First-principles data

- zincblende zirconium monocarbide: LDA shear modulus (Hill average) 37.81 GPa, Young's modulus (Hill average) 105.2 GPa, elastic constant C11 191.2 GPa, elastic constant C12 145.0 GPa, elastic constant C44 52.63 GPa; vs measured: ZrC (Fm-3m): shear modulus 168 GPa (average shear modulus), Young's modulus 395 GPa (298 K)